Computed values

- the gas-phase dissociative ionization e⁻ + TiCl4(NCMe) → TiCl4 + MeCN⁺ + 2 e⁻, NCMe: acetonitrile: PBE0-D3(BJ)//ωB97X-D3(BJ) (remark: not checked against measurements) thermochemical threshold E_th(0 K) 12.18 eV
- gaseous MoCl3Br2, name: dibromotrichloromolybdenum: binary-encounter-Bethe (BEB) theory on Hartree-Fock orbitals with an ωB97M-V threshold (remark: not checked against measurements; its ionization threshold is unsure; Hartree-Fock's electronic state may differ from DFT's) total EI cross section (10 eV) 0.0571 Å², total EI cross section (12 eV) 0.348 Å², total EI cross section (15 eV) 2.54 Å², total EI cross section (20 eV) 7.63 Å², total EI cross section (30 eV) 14.1 Å², total EI cross section (50 eV) 19.2 Å²
- 4H-SiC (space group P63mc), Sc on C's site, 4H polytype, hexagonal (h) C site, charge +1, Sc relaxed off the site, like an interstitial beside a vacancy, no free-carrier scattering, 1e20 defects/cm³, averaged over directions: r2SCAN + T-matrix and Boltzmann transport (remark: this method missed its lab check on dopants that give free carriers; the defect's scattering is probably a little low) lattice thermal conductivity at 300 K with a boundary scattering length of 20 nm 20.3 W/m-K, lattice thermal conductivity at 300 K with a boundary scattering length of 100 nm 38.7 W/m-K, lattice thermal conductivity at 300 K with a boundary scattering length of 1000 nm 74.1 W/m-K
- decomposition of surface-bound cyclo[C(C(C)(CH3))CHCHC(CH2)CHCH] to adsorbed cyclo[C(C(C)(CH2))CHCHC(CH2)CHCH] and adsorbed H over Ru(0001): rev-vdW-DF2 (remark: this method missed its lab check) activation barrier relative to the adsorbed reactant 0.77 eV